First-principles data

## Rb3YCl6 (space group R-3c)
DD-r2SCANH with spin-orbit coupling results
DD-r²SCANH Eg(min. direct) − Eg(fundamental): 0.07 eV

## beryllium polyphosphate (space group C2)
DD-r2SCANH results
DD-r²SCANH Eg(min. direct) − Eg(fundamental): 0.30 eV

## Ba1 N4 P2 (space group Ima2)
DD-r2SCANH with spin-orbit coupling results
DD-r²SCANH Eg(min. direct) − Eg(fundamental): 0.00 eV

## SnGeO2 (space group Pmma)
DD-r2SCANH with spin-orbit coupling results
DD-r²SCANH Eg(min. direct) − Eg(fundamental): 0.02 eV

## CsZnAs (space group P63/mmc)
DD-r2SCANH with spin-orbit coupling results
DD-r²SCANH Eg(min. direct) − Eg(fundamental): 0.08 eV

## Cs2 I6 Li1 Sc1 (space group Fm-3m)
DD-r2SCANH with spin-orbit coupling results
DD-r²SCANH Eg(min. direct) − Eg(fundamental): 0.00 eV

## SrCuTeF (space group P4/nmm)
DD-r2SCANH with spin-orbit coupling results
DD-r²SCANH Eg(min. direct) − Eg(fundamental): 0.00 eV

## Li5 N1 S1 (space group P4/mmm)
DD-r2SCANH results
DD-r²SCANH Eg(min. direct) − Eg(fundamental): 1.23 eV

## F6 In1 Li1 Rb2 (space group Fm-3m)
DD-r2SCANH with spin-orbit coupling results
DD-r²SCANH Eg(min. direct) − Eg(fundamental): 0.00 eV

## lanthanum mononitride (space group Pnma)
DD-r2SCANH with spin-orbit coupling results
DD-r²SCANH Eg(min. direct) − Eg(fundamental): 0.02 eV

## Co1 Lu1 O6 Te1 (space group P312)
DD-r2SCANH with spin-orbit coupling results
DD-r²SCANH Eg(min. direct) − Eg(fundamental): 0.10 eV

## strontium metaphosphate (space group Cc)
DD-r2SCANH with spin-orbit coupling results
DD-r²SCANH Eg(min. direct) − Eg(fundamental): 0.06 eV

## dirhodium trioxide (space group C2/m)
DD-r2SCANH with spin-orbit coupling results
DD-r²SCANH Eg(min. direct) − Eg(fundamental): 0.00 eV

## Cu1 F4 Li1 (space group P21/c)
DD-r2SCANH with spin-orbit coupling results
DD-r²SCANH Eg(min. direct) − Eg(fundamental): 0.17 eV

## Ba1 Cs2 O6 Os1 (space group Fm-3m)
DD-r2SCANH with spin-orbit coupling results
DD-r²SCANH Eg(min. direct) − Eg(fundamental): 0.02 eV

## K1 S2 Tl1 (space group I4/mcm)
DD-r2SCANH with spin-orbit coupling results
DD-r²SCANH Eg(min. direct) − Eg(fundamental): 0.00 eV

## N2 Sn1 Sr1 (space group R-3m)
DD-r2SCANH with spin-orbit coupling results
DD-r²SCANH Eg(min. direct) − Eg(fundamental): 0.00 eV

## Bi2 Cl9 Fr3 (space group R3m)
DD-r2SCANH with spin-orbit coupling results
DD-r²SCANH Eg(min. direct) − Eg(fundamental): 0.35 eV

## double perovskite Cs2AgGaBr6
DD-r2SCANH with spin-orbit coupling results
DD-r²SCANH Eg(min. direct) − Eg(fundamental): 0.00 eV

## B2 Ga1 Li3 O6 (space group I-42d)
DD-r2SCANH with spin-orbit coupling results
DD-r²SCANH Eg(min. direct) − Eg(fundamental): 0.25 eV

## Au1 F2 Rb1 (space group I4/mcm)
DD-r2SCANH with spin-orbit coupling results
DD-r²SCANH Eg(min. direct) − Eg(fundamental): 0.88 eV

## Bi2CdS4 (space group Fd-3m)
DD-r2SCANH with spin-orbit coupling results
DD-r²SCANH Eg(min. direct) − Eg(fundamental): 0.62 eV

## Au3 Cs1 S2 (space group P-3m1)
DD-r2SCANH with spin-orbit coupling results
DD-r²SCANH Eg(min. direct) − Eg(fundamental): 0.00 eV

## Mg(HSO4)2·H2O (space group P2/c)
DD-r2SCANH results
DD-r²SCANH Eg(min. direct) − Eg(fundamental): 0.00 eV